First-principles data

We ran r2SCAN meta-GGA on Ba₁₆Pt₃Ag₅ intermetallic in #8 and found that its V/N is 50 Å³/atom.
When Mg2NiRuSb2 in Ibam is calculated with r2SCAN meta-GGA, the V/N is 19 Å³/atom.
We ran r2SCAN meta-GGA on Ba₆Sr₃Mg intermetallic in #11 and found that its V/N is 57 Å³/atom.
When CaAu3Ga4 in P4/mmm is calculated with r2SCAN meta-GGA, the V/N is 20 Å³/atom.
When the cesium potassium gold oxide Cs₂K₂Au₂O in #12 is calculated with r2SCAN meta-GGA, the V/N is 35 Å³/atom.
When the rubidium bismuth zirconium sulfide Rb₃Bi₃ZrS₈ in #166 is calculated with r2SCAN+rVV10, the V/N is 29 Å³/atom.
We ran r2SCAN+U on the beryllium nickel palladium oxide BeNiPdO₄ in #74 and found that its V/N is 9 Å³/atom.
When the calcium nickel silicide Ca₃NiSi₃ in #12 is calculated with r2SCAN meta-GGA, the V/N is 21 Å³/atom.
When HfBi₄ intermetallic in #124 is calculated with r2SCAN+rVV10, the V/N is 30 Å³/atom.
We ran r2SCAN meta-GGA on Sc4Mg5Zr4 in I4/m and found that its V/N is 23 Å³/atom.
When Ba₂Mg₁₂Zn₅ intermetallic in #166 is calculated with r2SCAN meta-GGA, the V/N is 23 Å³/atom.
When RuBr₂F₆ in #2 is calculated with r2SCAN+rVV10, the V/N is 16 Å³/atom.
We ran r2SCAN meta-GGA on LaCu2In3 in P6/mmm and found that its V/N is 21 Å³/atom.
When the rubidium barium bismuth oxide RbBa₂BiO₅ in #71 is calculated with r2SCAN meta-GGA, the V/N is 19 Å³/atom.
We ran r2SCAN+rVV10 on GaSiAsSe in #156 and found that its V/N is 24 Å³/atom.
We ran r2SCAN+rVV10 on ZnInAlTe2Se2 in P1 and found that its V/N is 28 Å³/atom.
When the lithium thallium palladium fluoride LiTlPdF₆ in #102 is calculated with r2SCAN meta-GGA, the V/N is 13 Å³/atom.
When the cerium nitride Ce₃N₄ in #166 is calculated with r2SCAN meta-GGA, the V/N is 15 Å³/atom.
We ran r2SCAN meta-GGA on CsPu(SO₄)₂ in #2 and found that its V/N is 17 Å³/atom.
When the yttrium copper tin telluride YCuSnTe₃ in #11 is calculated with r2SCAN+rVV10, the V/N is 29 Å³/atom.
When NiPt₃ intermetallic in #166 is calculated with r2SCAN meta-GGA, the V/N is 14 Å³/atom.
When Hf₂TiNi₂Pd₂As₄ in #6 is calculated with r2SCAN meta-GGA, the V/N is 16 Å³/atom.
We ran r2SCAN meta-GGA on the lithium copper scandium oxide Li₂CuScO₄ in #119 and found that its V/N is 9 Å³/atom.
When Ca₃Mg₅Si₈O₂₄ in #1 is calculated with r2SCAN meta-GGA, the V/N is 11 Å³/atom.